According to DFT-LDA, orthorhombic Co3Ni2Si10 [Immm, No. 71] (remark: doubtful: it includes the strain energy of another functional's geometry) has a formation energy of -0.6 eV/atom.
At the GFN1-xTB (tight binding) level, trigonal ordered Ga0.5Al0.5P [P3m1, No. 156] (at a pressure of 1.5 GPa) shows a volume of 21 Å³/atom.
According to GGA-PBE, Ca2GaVO6 [P21/c] (on the lattice of Ca2InVO6) has a mean distance to the nearest neighbour of 2.007 Å and a mean distance from the Ga site to its 4 nearest neighbours of 2.003 Å.
At the GGA-PBEsol level, orthorhombic W2IrNi [Pmmm, No. 47] shows a volume of 14 Å³/atom.